Task: estimate the DD-PBE0 on HSE06 geometries result for the Sb_Ga defect in beta-gallium oxide (C2/m, No. 12) (charge state +1, total spin 1/2, Ga site with CN = 6 (avg. Ga–O 2.00 Å), point group ≈ Cs) (remark: this charge is never the stable one).
Answer: total spin population on the Ga atoms 0.06 electrons, total spin population on the O atoms 0.66 electrons and total spin population on the Sb atoms 0.28 electrons